Calculated properties

[r2SCAN + Kubo-Greenwood on PBEsol geometries] orthorhombic titanium silicide TiSi2 (Fddd, No. 70), random distribution of Mo on the Ti sublattice, 2.9 per 100 lattice sites, or 9% of the Ti sites, atoms at rest, averaged over directions (remark: the extrapolation to zero broadening is over 20% unsure): residual resistivity ρ_0 = 20.9 μΩ-cm, specific residual resistivity of the defects ρ_0/c = 7.3 μΩ cm per % of sites
[PBEsol + Kubo-Greenwood] NiSi (Pnma), randomly placed W atoms on Ni sites, 3.1 per 100 lattice sites, or 6% of the Ni sites, atoms at rest, averaged over directions: residual resistivity ρ_0 = 76.7 μΩ-cm, specific residual resistivity of the defects ρ_0/c = 25 μΩ cm per % of sites
[LDA + Kubo-Greenwood on PBEsol geometries] hexagonal Ru (P63/mmc, No. 194), random distribution of S on the Ru sublattice, 12.0 per 100 lattice sites, atoms at rest, averaged over directions (remark: many defects may have changed form on relaxing): residual resistivity ρ_0 = 73.0 μΩ-cm, specific residual resistivity of the defects ρ_0/c = 6.1 μΩ cm per % of sites
[LDA + Kubo-Greenwood on PBEsol geometries] cubic Rh (Fm-3m, No. 225), random distribution of Hf on the Rh sublattice, 12.0 per 100 lattice sites, atoms at rest, averaged over directions: residual resistivity ρ_0 = 38.1 μΩ-cm, specific residual resistivity of the defects ρ_0/c = 3.2 μΩ cm per % of sites
[r2SCAN + Kubo-Greenwood on PBEsol geometries] MoSi2 (I4/mmm), antisite disorder, long-range order parameter 0.90, where 1 is ordered and 0 random, begun with parallel moments, atoms at rest, averaged over directions, two spin channels in parallel (remark: not checked against measurements; spin mixing could raise it; the true value may be far higher, owing to localization; the host has few or slow carriers, so it may be off severalfold; this functional tends to overestimate metals' moments; relaxed without spin): residual resistivity ρ_0 = 478 μΩ-cm
[r2SCAN + Kubo-Greenwood on PBEsol geometries] cubic Cu (Fm-3m, No. 225), random distribution of Mg on the Cu sublattice, 12.0 per 100 lattice sites, atoms at rest, averaged over directions: residual resistivity ρ_0 = 6.5 μΩ-cm, specific residual resistivity of the defects ρ_0/c = 0.54 μΩ cm per % of sites
[r2SCAN + Kubo-Greenwood on PBEsol geometries] RhAl (Pm-3m), randomly placed Mg atoms on Al sites, 25.0 per 100 lattice sites, or 50% of the Al sites, atoms at rest, averaged over directions (remark: the extrapolation to zero broadening is over 20% unsure): residual resistivity ρ_0 = 7.6 μΩ-cm, specific residual resistivity of the defects ρ_0/c = 0.30 μΩ cm per % of sites
[LDA + Kubo-Greenwood on PBEsol geometries] a-Co35Ta65, melt-quenched, begun with parallel moments, atoms at rest, two spin channels in parallel (remark: the same calculation in PBEsol missed its lab check on glasses; spin mixing could raise it; a learned potential made the glass): residual resistivity ρ_0 = 130 μΩ-cm
[PBEsol + Kubo-Greenwood] a-Mo45N30O25, melt-quenched, atoms at rest (remark: the same calculation in r2SCAN missed its lab check on glasses; the true value may be far higher, owing to localization; a learned potential made the glass): residual resistivity ρ_0 = 322 μΩ-cm
[PBEsol + Kubo-Greenwood] amorphous Mo54N36O10, melt-quenched, atoms at rest (remark: the same calculation in r2SCAN missed its lab check on glasses; not fully relaxed; a learned potential made the glass): residual resistivity ρ_0 = 216 μΩ-cm
[r2SCAN + Kubo-Greenwood on PBEsol geometries] cubic Mo (Im-3m, No. 229), random distribution of Nb on the Mo sublattice, 12.0 per 100 lattice sites, atoms at rest, averaged over directions: residual resistivity ρ_0 = 3.1 μΩ-cm, specific residual resistivity of the defects ρ_0/c = 0.26 μΩ cm per % of sites
[PBEsol + Kubo-Greenwood] a-Mo60Si15C25, melt-quenched, atoms at rest (remark: the same calculation in r2SCAN missed its lab check on glasses; some light atoms bonded to each other; a learned potential made the glass): residual resistivity ρ_0 = 156 μΩ-cm
[PBEsol + Kubo-Greenwood] Al (Fm-3m), randomly placed Co atoms on Al sites, 2.9 per 100 lattice sites, begun with parallel moments, atoms at rest, averaged over directions, two spin channels in parallel (remark: spin mixing could raise it): residual resistivity ρ_0 = 9.3 μΩ-cm, specific residual resistivity of the defects ρ_0/c = 3.2 μΩ cm per % of sites
[r2SCAN + Kubo-Greenwood on PBEsol geometries] cubic NiAl intermetallic (Pm-3m, No. 221), random distribution of Sn on the Al sublattice, 6.1 per 100 lattice sites, or 12% of the Al sites, atoms at rest, averaged over directions: residual resistivity ρ_0 = 4.5 μΩ-cm, specific residual resistivity of the defects ρ_0/c = 0.73 μΩ cm per % of sites
[PBEsol + Kubo-Greenwood] a-Ta36Al24C40, melt-quenched, atoms at rest (remark: the same calculation in r2SCAN missed its lab check on glasses; some light atoms bonded to each other; a learned potential made the glass): residual resistivity ρ_0 = 219 μΩ-cm
[PBEsol + Kubo-Greenwood] amorphous Ta60Si15C25, melt-quenched, atoms at rest (remark: the same calculation in r2SCAN missed its lab check on glasses; some light atoms bonded to each other; a learned potential made the glass): residual resistivity ρ_0 = 178 μΩ-cm